DFT results

We ran DFT-r2SCAN on YSc3O8 [Cm, monoclinic] (+1.6% biaxial strain in (010), no Poisson relaxation) and found that its mean nearest-neighbour distance is 1.920 angstrom, its shortest Sc–X distance (X in the first shell) is 2.078 angstrom and its largest Sc–ligand distance in the first coordination shell is 2.334 angstrom.

When Ga3PAsBi [Imm2, orthorhombic] (constrained to the Ga3PAsSb lattice) is calculated with DFT-r2SCAN, the mean nearest-neighbour distance is 2.454 angstrom and the avg. NN distance at the Bi site (4 neighbors) is 2.634 angstrom.

When CdGeN2 [R3m, rhombohedral] (constrained to the ZnGeN2 lattice) is calculated with r2SCAN+D3(BJ), the mean nearest-neighbour distance is 1.835 angstrom and the avg. NN distance at the Cd site (4 neighbors) is 2.063 angstrom.

When VPt [P4/mmm, tetragonal] (+4.5% biaxial strain in (100), no Poisson relaxation) is calculated with DFT-r2SCAN, the mean nearest-neighbour distance is 2.684 angstrom, the shortest Pt–X distance (X in the first shell) is 2.684 angstrom and the largest Pt–ligand distance in the first coordination shell is 2.809 angstrom.

We ran DFT-r2SCAN on Mg6CdZnSe8 [P4/mmm, tetragonal] (constrained to the Mg6CdZnS8 lattice) and found that its mean nearest-neighbour distance is 2.578 angstrom and its avg. NN distance at the Se site (6 neighbors) is 2.614 angstrom.

When CaAgSeCl [R-3m] (+3% biaxial strain in the (0001) plane, other dimensions held) is calculated with HSE06+D3, the mean nearest-neighbour distance is 2.779 angstrom, the shortest Se–X distance (X in the first shell) is 2.732 angstrom and the largest Se–ligand distance in the first coordination shell is 3.010 angstrom.

When L21 TiCu2Al (+2% biaxial strain in (110), no Poisson relaxation) is calculated with DFT-r2SCAN, the mean nearest-neighbour distance is 2.604 angstrom, the shortest Cu–X distance (X in the first shell) is 2.601 angstrom and the largest Cu–ligand distance in the first coordination shell is 2.647 angstrom.

We ran DFT-r2SCAN on RbTe [Pbam, orthorhombic] (constrained to the CsTe lattice) and found that its mean nearest-neighbour distance is 3.307 angstrom and its avg. NN distance at the Rb site (11 neighbors) is 4.017 angstrom.

When SnS [Pnma, orthorhombic] (ε = +2.4% along [001], all other strain components zero) is calculated with DFT-PBEsol, the mean nearest-neighbour distance is 2.634 angstrom, the shortest S–X distance (X in the first shell) is 2.634 angstrom and the largest S–ligand distance in the first coordination shell is 2.667 angstrom.

When In3PSb2 [I-4m2] (on the lattice of In3AsSb2) is calculated with DFT-r2SCAN, the mean nearest-neighbour distance is 2.749 angstrom and the avg. NN distance at the P site (4 neighbors) is 2.662 angstrom.

We ran DFT-HSE06 on Al2SiTe [I-42d] (+2.25% shear strain between [001] and [100]) and found that its mean nearest-neighbour distance is 2.503 angstrom, its shortest Te–X distance (X in the first shell) is 2.729 angstrom and its largest Te–ligand distance in the first coordination shell is 2.752 angstrom.

We ran DFT-r2SCAN on InGaZnO4 [R3m, rhombohedral] (strained +3% in shear between [0001] and [11-20]) and found that its mean nearest-neighbour distance is 1.985 angstrom, its shortest Zn–X distance (X in the first shell) is 1.976 angstrom and its largest Zn–ligand distance in the first coordination shell is 2.000 angstrom.

We ran DFT-r2SCAN on SiN2 [Pa-3, cubic] (ε = +2% along [111], all other strain components zero) and found that its mean nearest-neighbour distance is 1.619 angstrom, its shortest N–X distance (X in the first shell) is 1.476 angstrom and its largest N–ligand distance in the first coordination shell is 1.485 angstrom.

We ran DFT-r2SCAN on LaAl2B2 [P-3m1, trigonal] (constrained to the LaAl2C2 lattice) and found that its mean nearest-neighbour distance is 2.236 angstrom and its avg. NN distance at the B site (4 neighbors) is 2.137 angstrom.

When K2PtSe2 [Cmc21, orthorhombic] (constrained to the K2PtS2 lattice) is calculated with DFT-r2SCAN, the mean nearest-neighbour distance is 2.731 angstrom and the avg. NN distance at the Se site (2 neighbors) is 2.455 angstrom.

We ran DFT-r2SCAN on In2Ga2Sb3As [P3m1, trigonal] (+3% biaxial strain in (0001), no Poisson relaxation) and found that its mean nearest-neighbour distance is 2.710 angstrom, its shortest Sb–X distance (X in the first shell) is 2.685 angstrom and its largest Sb–ligand distance in the first coordination shell is 2.869 angstrom.

We ran HSE06+D3 on Pb2ZnI6 [P-31m, trigonal] (constrained to the Pb2CdI6 lattice) and found that its mean nearest-neighbour distance is 2.972 angstrom and its avg. NN distance at the Zn site (6 neighbors) is 2.895 angstrom.

We ran DFT-r2SCAN on MgSc2C [R-3m, rhombohedral] (constrained to the MgSc2O lattice) and found that its mean nearest-neighbour distance is 2.471 angstrom and its avg. NN distance at the C site (6 neighbors) is 2.229 angstrom.

When V4GaSn [P4/mmm, tetragonal] (constrained to the V4GaGe lattice) is calculated with DFT-r2SCAN, the mean nearest-neighbour distance is 2.553 angstrom and the avg. NN distance at the Sn site (10 neighbors) is 2.717 angstrom.

We ran DFT-r2SCAN on BeAg2SnTe4 [I-42m] (+1.5% shear strain between [100] and [001]) and found that its mean nearest-neighbour distance is 2.597 angstrom, its shortest Ag–X distance (X in the first shell) is 2.769 angstrom and its largest Ag–ligand distance in the first coordination shell is 2.772 angstrom.

We ran DFT-HSE06 on In4AlPAs4 [R3m] (-3% uniaxial strain along [11-20], other dimensions held) and found that its mean nearest-neighbour distance is 2.534 angstrom, its shortest Al–X distance (X in the first shell) is 2.440 angstrom and its largest Al–ligand distance in the first coordination shell is 2.532 angstrom.

When Ti4AuSnC2 [P-6m2] (on the lattice of V4AuSnC2) is calculated with DFT-r2SCAN, the mean nearest-neighbour distance is 2.243 angstrom and the avg. NN distance at the Ti site (3 neighbors) is 2.071 angstrom.

We ran DFT-r2SCAN on SrLa2SnO6 [R3] (on the lattice of CaLa2SnO6) and found that its mean nearest-neighbour distance is 2.131 angstrom and its avg. NN distance at the Sr site (6 neighbors) is 2.373 angstrom.

We ran DFT-r2SCAN on B3 MgTe (ε = +2.4% along [110], all other strain components zero) and found that its mean nearest-neighbour distance is 2.813 angstrom, its shortest Te–X distance (X in the first shell) is 2.813 angstrom and its largest Te–ligand distance in the first coordination shell is 2.827 angstrom.